## MoWO₆, isolated sheet, isotropic in-plane strain of +3%
PBE results
remark: doubtful
electron affinity: 7.07 eV